Computed values

A neutral vacant In site in In₂BiSe (No. 141) (indium chemical potential at its upper limit) was studied in r2SCAN+rVV10, where its formation energy equals 0.75 eV.
Within HSE06 with spin-orbit coupling, CdSnSbP (No. 9) is found to have a valley splitting of the valence edge in HSE06 of 0.000 meV and an excess of the least direct gap over the band gap with spin-orbit coupling in HSE06 of 0.00 eV.